When the reaction Rh(EtCp)(chd)(g) + 9/2 CH3OH(g) → Rh(s) + 13/2 C2H4(g) + 9/2 HCHO(g) (chd: 1,3-cyclohexadiene) is calculated with CCSD(T) with measured sublimation enthalpies, the enthalpy change of the reaction at 298 K is 5.93 eV.

We ran HSE06 on r²SCAN+rVV10 geometries on t-phase ZrO2 (space group P42/nmc) with 6.25 cation% Zn and 6.25 cation% Mo (stress-free, one quasi-random Zr28Zn2Mo2O64 cell) (remark: the same calculation in r2SCAN+rVV10 missed its lab check; the tetragonal cell is distorted, and is tetragonal only on average) and found that its relative energy (polar Pca2_1 phase = 0) is -10.6 meV per formula unit.

When the gas-phase silylation TaH3Cp2 + SiH4 → TaH3(SiH3)Cp + CpH is calculated with ωB97X-D3(BJ), the first reactant's reacting Ta–C bond length is 2.38 Å, the Mayer bond order (MBO) of the reactive Ta–C bond in the first reactant is 2.00, the Hirshfeld partial charge on the Ta atom of the first reactant is 0.25 e, the length of the reacting H–Si bond in the second reactant is 1.48 Å and the Mayer bond order in reactant 2 of the H–Si bond involved in the reaction is 0.96.

We ran HSE06 on r²SCAN geometries on a Ga atom (bonded to 4 O; to 5 O without the defect; 3.30 Å from the defect) at interstitial H (charge -1; as a hydroxyl; nearest metals Ga at 2.3 Å, Zn at 2.5 Å, In at 2.6 Å, Ga at 3.1 Å and In at 3.1 Å) in amorphous In-Ga-Zn-O (In:Ga:Zn = 2:3:1) (remark: such values missed their lab check; a learned potential made the glass; metals trap two of the electrons, and in HSE06 such forms are almost never as stable as charge +1; includes a lasting rearrangement of the glass) and found that its ⁷¹Ga NMR quadrupolar coupling parameter C_Q is 25.0 MHz.

When an yttrium–vacancy defect pair (Y_{La}–V_{O}) in hexagonal lanthanum oxide in P-3m1, no. 164 (charge +1, spin 1/2, on the O site with 6 La at a mean 2.73 Å, about Cs symmetry, nucleus: La with 7 O at 2.35 to 2.74 Å, 7.33 Å from the atom with the most spin) is calculated with PBEsol on HSE06 geometries, the site spin magnetisation (Voronoi-cell integration) is 0.001 electrons.

When the gas-phase protolysis ZrCl4 + CH3CH2OH → Zr(CH3CH2O)Cl3 + HCl is calculated with r²SCAN-D4//ωB97X-D3(BJ) (remark: the same calculation in ωB97M-V missed its lab check on activation energies; the saddle lies below the separated products), the enthalpy barrier at 298 K with respect to the free reactants on the singlet potential energy surface is -12.5 kJ mol⁻¹.

We ran r²SCAN on Pca2₁ ZrO2 with 6.25% La on cation sites, compensated by vacancies on 1.56% of O sites (clamped to the polar phase's (111) plane at -1% biaxial strain, in its own lowest orientation, one quasi-random Zr30La2O63 cell) (remark: not checked against measurements) and found that its energy relative to the polar orthorhombic Pca2_1 film is 0.0 meV per formula unit.

When FE PbZr0.5Ti0.5O3 (tetragonal, P4mm, (001) orientation) contacted on both sides by TiN(001) electrodes shorted together (17 cation planes thick, ending in (Zr,Ti)O2, ordered alloy, rock-salt TiN strained to fit the film, abrupt single-domain model, at the interface that the polarization points away from) is calculated with r²SCAN+rVV10 (remark: not checked against measurements; the electrode is strained by up to 5.5%), the interface distance d from the film's terminal cations to the electrode's first atomic layer is 2.44 Å, the rumpling of the electrode's first atomic plane is 0.24 Å, the Bader charge per unit area of the electrode half nearer the interface is 2.87 e/nm², the mean Bader charge q_Bader of the film's outermost O is -1.28 e and the height of the film's outermost O atom relative to its last cation plane is 0.38 Å.

We ran CCSD(T) with measured sublimation enthalpies and rev-vdW-DF2's formation energy of the solid on the reaction TiCpCl3(g) + 3/2 Si2H6(g) → TiSi2(s) + CpH(g) + SiCl2(g) + 7/2 H2(g) + HCl(g) and found that its enthalpy change of the reaction at 298 K is 2.06 eV.

We ran PBE0-D3(BJ) on r²SCAN+rVV10 geometries on the reaction La-O + NH3 → La-NH2 + H-O of one molecule with one La-O bond in amorphous La2Hf2O7 (at one 2.43 Å bond picked for a low transition state, with the attacked La bonded to 5 O, and the leaving O to 1 Hf and 2 La at angles of 118° and 129° to the bond) (remark: a learned potential made the glass; the attacked bond doesn't fully break) and found that its computed supercell bandgap at the Γ point in the transition state is 6.10 eV and its computed E_g(Γ) of the product cell is 5.97 eV.

When an isolated Zn atom on bare Ge(100) with tilted surface dimers in p(2×2) order is calculated with transition-state theory on rev-vdW-DF2 with r²SCAN+rVV10's prefactor (remark: the same calculation in r2SCAN+rVV10 missed its lab check on barriers), the hop frequency per pathway in the easiest direction at 25 °C is 530000 s⁻¹, the hop frequency per pathway in the easiest direction at 100 °C is 1.3e+07 s⁻¹, the hop frequency per pathway in the easiest direction at 250 °C is 4.6e+08 s⁻¹ and the hop frequency per pathway in the easiest direction at 400 °C is 3.4e+09 s⁻¹.

When an O atom (bonded to 1 In and 2 Zn; 3.89 Å from the defect) at interstitial H (charge -1; as H on metal; nearest metals Zn at 1.6 Å, In at 1.9 Å, In at 3.1 Å, In at 3.3 Å and Zn at 3.5 Å) in amorphous In-Ga-Zn-O (In:Ga:Zn = 2:1:3) is calculated with r²SCAN (remark: not checked against measurements; a learned potential made the glass; usually not the lowest form at this charge; without the cell's charged background, about 0.2 eV higher per unit of positive charge; with the core hole its sign may differ), the ΔE_B(O 1s, initial state) with respect to the pristine-film O average is -0.53 eV and the defect-induced initial-state shift in the O 1s binding energy of the same atom is -0.20 eV.